crystal & case & functional & remark & result \\
\hline
B1 magnesium oxide & Al at the Mg position adjacent to a Mg vacancy, charge +1, spin 1, about C2v symmetry, nucleus: O with 6 Mg at 2.08 to 2.14 Å, 2.95 Å from the atom with the most spin, mean of 4 alike & DD-PBE0 on HSE06 geometries & - & isotropic part of the ¹⁷O hyperfine tensor -1.17 MHz; anisotropic part b of the ¹⁷O hyperfine interaction (A∥ = a_iso + 2b) -1.98 MHz; ¹⁷O quadrupolar coupling constant C_Q -0.58 MHz; spin-up minus spin-down electron count in the atom's Voronoi cell 0.020 electrons \\
Ir(1,1,1,5,5,5-hexafluoro-2,4-pentanedionate)(CO) on Ir(100) & hfac: hexafluoroacetylacetonate & RPBE//rev-vdW-DF2 & the same calculation in rev-vdW-DF2 missed its lab check; a bond is so stretched that an adsorbate may be little more than its pieces & formation energy referenced to solid Ir and gas-phase CH₄, H₂O, HF and H₂ 12.98 eV \\